GGA-PBE predicts that SnSO5 [Pnma] has a lowest optical-branch frequency at the BZ center (negative for an imaginary mode) of -215.4 cm-1.

GGA-PBEsol gives Al3P2As [Cc] a calculated E$_{gap}$ of 1.4 eV.

PBE+U gives MnVO$_2$F$_2$ [No. 40] an a-axis length of 12.43 Å, a lattice constant b of 6.994 Å and a c-axis length of 6.707 Å.

GGA-PBEsol gives HgBa$_2$Ca$_2$Cu$_3$O$_8$ [No. 123] (+2.4% strain applied along the [100] axis) a c-axis length of 15.82 Å, a ρ$_{calc}$ of 6.153 g/cc, an average nearest-neighbor distance of 2.094 Å, a shortest center-to-vertex distance in the Ca coordination polyhedron of 2.443 Å, a longest Ca–X distance (X = first-shell neighbor) of 2.517 Å and a mean transverse normal strain of -0.699 %. In the lab, unstrained HgBa2Ca2Cu3O8 (Hg-1223, tetragonal, P4/mmm) shows a = 3.855, c = 15.842 Å.

SCAN gives SnGe$_3$Te$_4$ [No. 8] (+1.2% equibiaxial strain in (001)) a V/N of 28 Å³/atom.

SevenNet-l3i5 (machine-learned potential) gives Cs2LiScCl6 [R-3m] a formation energy per atom of -2.1 eV/atom.

PBE0 gives AgFeC$_2$O$_6$ [No. 148] (-3% axial strain along [0001] at fixed cross-section) (remark: not the ground state) a magnetization M of 0.5 μB per atom.

GGA-PBEsol gives Suzuki-type Na$_6$MnCl$_8$ (+1.5% strain applied along the [110] axis) (remark: doubtful) a m$_e$* of 6.80 m_e.